{"formula": "Y2Ir6Al", "sg": "C2/m", "xc": "DFT (r2SCAN)", "mean distance from the Ir site to its first shell of neighbours [Å]": 2.790}
{"formula": "Ir7Al3", "sg": "C2/m", "xc": "DFT (PBEsol)", "mean distance from the Ir site to its first shell of neighbours [Å]": 2.746}